Ga2 In1 P2 Sb1 (space group Cm, monoclinic) | HSE06 | theoretical E_gap: 1.18 eV
Hg2 Si2 Sr1 (space group I4/mmm, tetragonal) | rev-vdW-DF2 | E_f: -0.04 eV atom⁻¹
F2 Na1 O2 (space group C2/m, monoclinic) | r2SCAN | minimum optical phonon frequency ω_min at the Γ point (imaginary modes negative): 54.66 cm⁻¹
zirconium(IV) silicate (ZrSiO₄) (space group I4₁/amd, tetragonal), +1% isotropic strain within the (110) plane | PET-OMat-S+D3(BJ) (machine-learned potential) | strain energy: 2.084 meV atom⁻¹ | average in-plane normal stress (+ tensile, − compressive): 3.011 GPa